Calculated properties

VSiC2 in R3m by PET-MAD-S 1.6 (machine-learned potential) → c44 80.08 GPa, νH 0.299, isotropic aggregate VP 9.524 km s⁻¹, vt (polycrystal) 5.100 km s⁻¹, Debye characteristic temperature from elastic data 765.2 K
Sr2PdO3 in Immm, uniaxially strained by +2% along [001] by GW (G0W0 from PBE) → calculated direct gap Eg,dir 2.166 eV